DFT results

Task: estimate the transition-state theory on rev-vdW-DF2//r2SCAN+rVV10 result for Mo(C6H6)2 adsorbed on a full inhibitor layer of acetylacetone (enol) (bound by Hacac → C5H7O2* + ½ H2; 3.4 per nm²), less one molecule per cell, on clean (100) surface of TiN (1.78 nm² supercell, gas pressure 10 Pa) (remark: not checked against measurements; a structure isn't fully relaxed; its electronic state is in doubt; with estimated vibrations).
Answer: log10 θ<sub>eq</sub> of the intact molecule at 250 °C, neglecting reactions -9.1